Calculated properties

According to r2SCAN+rVV10, Ba5YS6 (C2/m) has a volume-normalized absorption cross section of a small nanosphere in water (400–700 nm) of 0.49 μm²/μm³ and a volume-normalized absorption cross section of a small nanosphere in water (700–1350 nm) of 12 μm²/μm³.